Calculated properties

With EAM (force field), we obtain for the (100) surface of Pd4Au3Al (I4/mmm) (t_film = 6.1 Å) a surface energy γ of 1.30 J/m2.

Calculations on the (10-10) surface of HfNiAuAl (P-3m1) (t_film = 11.0 Å) with r²SCAN yield a surface energy γ of 2.26 J/m2.

Calculations on the (10-11) surface of Y4Ir2Pd (R-3m) (t_film = 12.3 Å) with r2SCAN-L (remark: doubtful: it includes the strain energy of another functional's geometry) yield a surface energy γ of 1.34 J/m2.

Calculations on the (10-10) surface of Y3Au2Ag3 (P-62m) (t_film = 12.8 Å) with r²SCAN yield a surface energy γ of 1.41 J/m2.